Simulation summary

r²SCAN predicts that Rh6MnTi5 (P2/m, #10) has a states at the Fermi level per eV per atom of its element (Ti 3d) of 1.06, a states at the Fermi level per eV per atom of its element (Mn 3d) of 0.29 and a states at the Fermi level per eV per atom of its element (Rh 4d) of 0.39.

r²SCAN predicts that Ti6RhAs2 (P-62m) has a states at the Fermi level per eV per atom of its element (Ti 3d) of 1.01, a states at the Fermi level per eV per atom of its element (Rh 4d) of 0.25, a states at the Fermi level per eV per atom of its element (As 4s) of 0.006 and a states at the Fermi level per eV per atom of its element (As 4p) of 0.052.

r2SCAN+rVV10 gives NiY2Te (R3m, #160) a states at the Fermi level per eV per atom of its element (Y 4d) of 0.41, a states at the Fermi level per eV per atom of its element (Ni 3d) of 0.17, a states at the Fermi level per eV per atom of its element (Te 5s) of 0.006 and a states at the Fermi level per eV per atom of its element (Te 5p) of 0.063.

r²SCAN gives Sn4Li5Na2 (R-3m, #166) a states at the Fermi level per eV per atom of its element (Sn 5s) of 0.048 and a states at the Fermi level per eV per atom of its element (Sn 5p) of 0.43.

r²SCAN predicts that Ag5OF4 (I4/m, #87) has a states at the Fermi level per eV per atom of its element (Ag 4d) of 0.49, a states at the Fermi level per eV per atom of its element (O 2p) of 1.19 and a states at the Fermi level per eV per atom of its element (F 2p) of 0.14.

r²SCAN gives Sn4Hf5 (P6_3/mcm, #193) a states at the Fermi level per eV per atom of its element (Hf 5d) of 0.60, a states at the Fermi level per eV per atom of its element (Sn 5s) of 0.011 and a states at the Fermi level per eV per atom of its element (Sn 5p) of 0.12.

r2SCAN+U predicts that Co4MgCu3O12 (Im-3, #204) has a states at the Fermi level per eV per atom of its element (Cu 3d) of 0.019, a states at the Fermi level per eV per atom of its element (Co 3d) of 0.53 and a states at the Fermi level per eV per atom of its element (O 2p) of 0.39.

r²SCAN predicts that Ni2Ti4P3 (Amm2, #38) has a states at the Fermi level per eV per atom of its element (Ti 3d) of 0.86, a states at the Fermi level per eV per atom of its element (Ni 3d) of 0.46 and a states at the Fermi level per eV per atom of its element (P 3p) of 0.062.

r²SCAN predicts that YV4Fe8 (I4/mmm) has a states at the Fermi level per eV per atom of its element (Y 4d) of 0.42, a states at the Fermi level per eV per atom of its element (V 3d) of 0.70 and a states at the Fermi level per eV per atom of its element (Fe 3d) of 0.29.

r²SCAN gives Sn6V6Er (P6/mmm, #191) a states at the Fermi level per eV per atom of its element (Er 5d) of 0.14, a states at the Fermi level per eV per atom of its element (V 3d) of 0.51, a states at the Fermi level per eV per atom of its element (Sn 5s) of 0.010 and a states at the Fermi level per eV per atom of its element (Sn 5p) of 0.089.

r²SCAN predicts that Zn4Cu4Ir (I4/mmm, #139) has a states at the Fermi level per eV per atom of its element (Ir 5d) of 0.69, a states at the Fermi level per eV per atom of its element (Cu 3d) of 0.086 and a states at the Fermi level per eV per atom of its element (Zn 3d) of 0.010.

r²SCAN predicts that Co4Ti3Zr2 (P2_1/c, #14) has a states at the Fermi level per eV per atom of its element (Zr 4d) of 0.83, a states at the Fermi level per eV per atom of its element (Ti 3d) of 0.81 and a states at the Fermi level per eV per atom of its element (Co 3d) of 0.46.